First-principles data

AlN, O-Zr pair (O$_{\mathrm{N}}$–Zr$_{\mathrm{Al}}$), charge 0, spin 1, about Cs symmetry, nucleus: Al with 4 N at 1.84 to 1.90 Å, 3.26 Å from the atom with the most spin, mean of 2 alike by PBEsol on HSE06 geometries (remark: the ground state is unsure; the isotropic part lacks core polarization) → isotropic ²⁷Al hyperfine coupling a 14.2 MHz, axial ²⁷Al hyperfine coupling b (A∥ = a + 2b) 0.81 MHz
sapphire (Al$_2$O$_3$), C-Ga pair (C$_{\mathrm{Al}}$–Ga$_{\mathrm{Al}}$), charge +3, spin 1, about C1 symmetry, nucleus: Al with 6 O at 1.82 to 1.99 Å, 1.88 Å from the atom with the most spin by HSE06 hybrid DFT (remark: the isotropic part lacks core polarization) → isotropic ²⁷Al hyperfine coupling a -12.8 MHz, axial ²⁷Al hyperfine coupling b (A∥ = a + 2b) 0.62 MHz